{"compound": "amorphous In-Ga-Zn-O (In:Ga:Zn = 2:1:3)", "system": "Ga atom (bonded to 4 O; to 5 O without the defect; 3.50 Å from the defect) at an O vacancy (charge +2; the missing O was bonded to 2 In and 1 Zn; nearest metals Zn at 2.4 Å, Zn at 2.6 Å, In at 2.7 Å, In at 3.0 Å and In at 3.1 Å)", "method": "r²SCAN", "remark": "not checked against measurements; a learned potential made the glass; without the cell's charged background, about 0.2 eV higher per unit of positive charge; with the core hole its sign may differ", "initial-state ΔBE(Ga 1s) vs. the Ga mean in the defect-free film [eV]": 0.14, "Ga 1s BE shift (initial state only, same atom, defective minus pristine) [eV]": 0.07}
{"compound": "MgZn3Se4", "space_group": "P-43m", "system": "Sb on Mg's site, an ordered alloy", "method": "r²SCAN", "distance between Sb and its nearest neighbor Se in the 0 charge state [Å]": 2.74, "Sb off-site displacement, q = 0 [Å]": 0.78, "distance between Sb and its nearest neighbor Zn in the -1 charge state [Å]": 2.58, "Sb off-site displacement, q = -1 [Å]": 0.77}
{"compound": "nickel monosilicide", "space_group": "Pnma", "system": "substitutional As-As pair on Si sites, MnP structure, 96-atom host supercell, relaxed distance 3.19 Å, ideal site distance 3.16 Å, 2 common host neighbors", "method": "PBEsol on rescaled r²SCAN geometries", "remark": "not checked against measurements", "E_bind (> 0 attractive, < 0 repulsive) [eV]": 0.021}
{"compound": "zero-bias junction of w-Ga0.67Sc0.33N(0001) with Al-terminated RuAl(001) on both sides", "system": "RuAl of CsCl structure type constrained to the film's in-plane cell, ordered alloy 8 cationic layers thick with minority cations along zigzag chains, one domain, sharp interfaces", "method": "PBEsol on r²SCAN+rVV10 geometries", "remark": "the same calculation in r2SCAN+rVV10 missed its lab check; includes any change in the interface's bonding", "Φn(P away from electrode) − Φn(P toward electrode) [eV]": 0.19}
{"compound": "amorphous gallium-zinc oxide (1:2 Ga:Zn)", "system": "O atom (bonded to 1 Ga and 2 Zn; 3.94 Å from the defect) at interstitial H (charge -1; as a hydroxyl; nearest metals Ga at 2.3 Å, Ga at 2.5 Å, Ga at 2.5 Å, Zn at 3.0 Å and Zn at 3.5 Å)", "method": "LAK on r²SCAN geometries", "remark": "such values missed their lab check; a learned potential made the glass; metals trap two of the electrons, and in HSE06 such forms are almost never as stable as charge +1", "¹⁷O quadrupole coupling constant (C_Q) [MHz]": 4.68}
{"compound": "4H-silicon carbide", "space_group": "P63mc", "system": "substitutional phosphorus impurity at the silicon site paired with a substitutional scandium impurity at the silicon site (PSi–ScSi), 4H polytype, charge +1, spin 1/2, on the quasi-cubic site of Si and the quasi-cubic site of Si, about C1 symmetry, nucleus: Si with 4 C at 1.87 to 1.88 Å, 1.87 Å from the atom with the most spin", "method": "HSE06", "remark": "the isotropic part lacks core polarization", "isotropic hyperfine interaction with the ²⁹Si nucleus [MHz]": 26.6, "axial spin-dipolar term b of the ²⁹Si A-tensor (A∥ = a_iso + 2b) [MHz]": -0.65}
{"compound": "α-gallium nitride", "system": "substitutional beryllium impurity at the gallium site paired with a substitutional calcium impurity at the gallium site (BeGa–CaGa), N↑ − N↓ equivalent to 1 μB at q = +1 and 0 μB at q = 0", "method": "HSE06", "remark": "such values missed their lab check", "effective harmonic phonon energy of the q = +1 potential energy curve in the +1/0 configuration coordinate diagram [meV]": 47, "ΔE_rel at q = 0, initial geometry q = +1 [eV]": 1.07, "Huang–Rhys S of the final charge state 0 after a vertical transition at the geometry of charge state +1": 23, "effective harmonic phonon energy of the q = 0 potential energy curve in the +1/0 configuration coordinate diagram [meV]": 44, "luminescence band width at 0 K for capture of an electron by the defect with charge +1 [eV]": 0.55}
{"compound": "amorphous In-Ga-Zn-O (In:Ga:Zn = 1:1:4)", "system": "O atom (bonded to 1 Ga and 2 Zn; 2.84 Å from the defect) at an O vacancy holding one H (charge -1; as H on metal; the missing O was bonded to 1 In, 1 Ga and 2 Zn; nearest metals Ga at 1.9 Å, Zn at 2.1 Å, In at 2.4 Å, Zn at 2.6 Å and In at 3.3 Å)", "method": "LAK on r²SCAN geometries", "remark": "such values missed their lab check; a learned potential made the glass; it may ionize in a larger cell; metals trap two of the electrons, and in HSE06 such forms are almost never as stable as charge +1", "¹⁷O quadrupole coupling constant (C_Q) [MHz]": 5.39}
{"compound": "O vacancy plus H close to the interface between orthorhombic-phase HfO2(100) and amorphous SiO2", "system": "0.3 Å beyond interface 1, inside orthorhombic HfO2", "method": "TASK", "remark": "one site in one model; a metastable level in HSE06; the passivant doesn't stay bonded at the defect; its depth differs with its charge; the same calculation in HSE06 missed its lab check", "ε(+3/+2) − E_VBM (orthorhombic HfO2) [eV]": 4.76, "ε(+2/+1) − E_VBM (orthorhombic HfO2) [eV]": 0.92, "ε(+1/0) − E_VBM (orthorhombic HfO2) [eV]": 4.95}
{"compound": "amorphous InGaZnO4 surface model (OH coverage = 6.9 nm⁻²)", "system": "band of the Zn-O stretch of O bonded to Ga, In and Zn (mixed with the In-O stretch of O bonded to Ga, In and Zn; skeletal bend at Ga bonded to five O; one mode per cell) at the reacting site before the step O-H* + O-ZnEt* → (O)2Zn* + C2H6 (earlier: ZnEt2 binds at O-H and loses Et as C2H6), 1.2 nm² per periodic cell", "method": "r²SCAN+rVV10", "remark": "not checked against measurements; one small patch, and a learned potential made the glass", "infrared intensity per cell for polarization perpendicular to the surface [km/mol]": 92}
{"compound": "Si-C bond-breaking step in the wet etch of Si(OH)2F-CH3 (low-k organosilicate glass cluster model) by aqueous F⁻ with NH4⁺", "system": "microsolvated by 3 additional H2O, c(preassociated etchant) = 1 mol/L, associative path", "method": "DLPNO-CCSD(T)/CBS//B3LYP-D4 plus ωB97M-V/SMD solvation", "remark": "this method missed its lab check", "reactant-complex free energy at 25 °C, referenced to the free reactants [kJ mol⁻¹]": 14.6, "Gibbs free energy of the first transition state (Si-F bond formation) relative to the separated reactants at 25 °C [kJ mol⁻¹]": 37.4, "relative Gibbs energy of the intermediate adduct (25 °C, separated reactants taken as zero) [kJ mol⁻¹]": 20.5, "free energy of the second transition state (Si–C bond breaking and hydrogen transfer) relative to the isolated reactants at 25 °C [kJ mol⁻¹]": 173.2, "Gibbs energy ΔG of the post-reactive complex relative to the reactants at infinite separation (25 °C) [kJ mol⁻¹]": -88.2}
{"compound": "GaMe3 adsorbed on bare diamond(100), with symmetric dimers (2×1)", "system": "coverage 0.99 per nm², reacted: split into GaCH3 (on C) and 2 × CH3 (on C), 2 Ga-C bonds opened", "method": "HSE06-D3//r²SCAN+rVV10", "remark": "the same calculation in r2SCAN+rVV10 missed its lab check; other products may be lower", "reactive adsorption energy E_ads vs. gas-phase adsorbate (more negative = stronger binding) [eV]": -5.45}
{"compound": "bare monoclinic-phase HfO2 (001) substrate", "system": "O atom (bonded to C; 3.0 Å above the adsorbate-free surface's top heavy atom; one of 3 alike) of intact adsorbed Mo(CO)6, adsorbate coverage of 0.95 per nm²", "method": "r²SCAN+rVV10", "remark": "the surface is metastable, as it has a lower form; a bond of the surface opens", "O–C bond length [Å]": 1.14}
{"compound": "wurtzite aluminum nitride", "space_group": "P63mc", "system": "substitutional silver impurity at the aluminum site (AgAl), N↑ − N↓ equivalent to 1 μB at q = -1 and 0 μB at q = -2", "method": "r²SCAN", "remark": "such values missed their lab check", "luminescence band width at 0 K for capture of an electron by the defect with charge -1 [eV]": 0.44}
{"compound": "rutile cell of 16 TiO2 formula units in which 1 Ga and 1 Sb occupy Ti sites", "system": "minimum-energy configuration among those tried, full stress relaxation, space group 42 (Fmm2)", "method": "r²SCAN+rVV10", "remark": "not checked against measurements", "Sb effective coordination number": 6, "Δr_max(Sb) from the ideal site [Å]": 0.01, "average length of the bonds to gallium [Å]": 1.973, "shortest Ga–ligand distance [Å]": 1.962, "Ga effective coordination number": 6, "Δr_max(Ga) from the ideal site [Å]": 0.02}
{"compound": "molybdenum mononitride", "space_group": "Pnma", "system": "boron interstitial (B_i), energetically preferred site, relative to α-B (rhombohedral)", "method": "PBEsol on rescaled r²SCAN geometries", "remark": "not checked against measurements; the defect's cell may have distorted, which slightly raises its energy", "solution energy without ZPE correction [eV]": 3.50}
{"compound": "MoH(O)2Br + BH3 → MoH2(O)2 + BH2Br (gas-phase ligand exchange)", "method": "ωB97X-D3(BJ)", "interatomic distance R(Mo-H) of the newly created bond in the first product [Å]": 1.72, "Mayer bond order (MBO) of the newly formed Mo–H bond in the first product": 0.94, "q_Hirshfeld(Mo) in product 1 [e]": 0.86, "B-Br distance (new bond, second product) [Å]": 1.89, "MBO of the newly formed B–Br bond in product 2": 1.34, "net charge on B in the second product from Hirshfeld population analysis [e]": 0.15}
{"compound": "amorphous indium-gallium oxide (1:1 In:Ga)", "system": "O atom (bonded to 1 In and 2 Ga; 3.62 Å from the defect) at interstitial H (charge +1; as a hydroxyl; nearest metals In at 2.4 Å, Ga at 2.4 Å, Ga at 2.5 Å, In at 2.6 Å and In at 3.8 Å)", "method": "r²SCAN", "remark": "such values missed their lab check; a learned potential made the glass", "¹⁷O quadrupole coupling constant (C_Q) [MHz]": 3.46, "EFG tensor asymmetry": 0.83}
{"compound": "thermal ALD of Mo5Si3 on Si-terminated Mo5Si3(110) from Mo((CH3)3CN)2(N(CH3)2)2, then SiHCl3, then H2", "system": "doses: 10 Pa for 2 s then 100 Pa for 10 s then 100 Pa for 10 s, with 5 s purges", "method": "a mean-field microkinetic model on RPBE//rev-vdW-DF2 (worse than guessing on published processes)", "remark": "this model missed its lab check; growth from the precursor alone may be false; the model has no sink for the precursor's carbon, so any that stays limits growth; some by-products' volatility is assumed; saturation is unsure, as dense layers rebuild the surface; no growth of Mo5Si3; that may be false, as this functional puts deposition too far uphill", "net GPC (Mo, 400 °C) [atoms/nm²]": 0.00, "net GPC (Si, 400 °C) [atoms/nm²]": 0.071}
{"compound": "one Ta atom on free-standing monolayer 1H-MoS2 with one S vacancy in the upper face, at 2% biaxial tension", "system": "where it lands from above, in a periodic sheet of 80 atoms", "method": "r²SCAN+rVV10", "top filled electronic level, measured from the vacuum level on the side where the atom sits [eV]": -4.87, "lowest unoccupied level relative to vacuum on the atom side [eV]": -4.55}
{"compound": "boron nitride", "space_group": "F-43m", "system": "substitutional oxygen impurity at the nitrogen site paired with a vacancy on the nitrogen sublattice (ON–VN), in the lowest-energy configuration along its migration path", "method": "r²SCAN", "remark": "the pair may not be bound; a rival form or path lies close; not checked against measurements", "algebraically smallest eigenvalue of Pij, the elastic dipole tensor, in the +2 charge state with EF at the valence-band edge (positive if the crystal expands) [eV]": -0.7, "intermediate principal value of the elastic dipole tensor (positive = expansive) for charge state +2, Fermi level at the VBM [eV]": -0.1, "maximum principal elastic dipole, charge +2, EF − E_VBM = 0 (positive for expansion) [eV]": 0.7}
{"compound": "wurtzite zinc oxide", "system": "substitutional copper impurity at the zinc site paired with a substitutional lithium impurity at the zinc site (CuZn–LiZn), charge 0, spin 1, about Cs symmetry, nucleus: O with 1 Cu at 1.85 Å, 2 Zn at 1.97 Å and 1 Li at 2.17 Å, 1.85 Å from the atom with the most spin", "method": "PBEsol on HSE06 geometries", "Fermi contact hyperfine coupling a_iso of ¹⁷O [MHz]": -9.91, "electron–nuclear dipolar coupling constant T for ¹⁷O (A∥ = A_iso + 2T) [MHz]": -14.5, "¹⁷O nuclear quadrupole coupling e²Qq/h [MHz]": -2.64, "net unpaired spin inside the atomic Voronoi polyhedron [electrons]": 0.259}
{"compound": "hydroxylated α-Al2O3 (0001) facet with bridge-bonded OH at a surface concentration of 15.3/nm²", "system": "N atom (in C7H11NZr; bonded to 2 C and Zr; accepting an H bond from O) of the adsorbed product of the step O-H* + O-Zr(C5H5)(NMe2)2* → (O)2Zr(C5H5)(NMe2)* + HNMe2 (earlier: ZrCp(NMe2)3 binds at O-H and loses NMe2 as HNMe2), adsorbate coverage of 0.73 per nm²", "method": "r²SCAN ΔSCF on r²SCAN+rVV10 geometries", "remark": "its lab check passed, but had no case like this; the product may have lower forms", "N 1s BE (vs. E_vac of the adsorbate-free surface, one-point calibration to experiment) [eV]": 401.52}
{"compound": "ditantalum nitride", "space_group": "P-3m1", "system": "suspended (0001)-oriented film, 1.96 nm in thickness,, slab of 12 atomic planes cleaved to leave Ta 1.26 Å above the underlying N plane on each face, conduction along [1-100] at 300 K", "method": "RPBE on rescaled r²SCAN geometries", "remark": "not checked against measurements", "G_ball/W [G₀/nm]": 15.0, "Sharvin conductance per unit cross section GSh/A [×10¹⁵ S/m²]": 0.587, "ballistic conductance per unit area relative to bulk": 0.860, "electrical conductivity normalized to the bulk value for the same constant relaxation time": 0.625}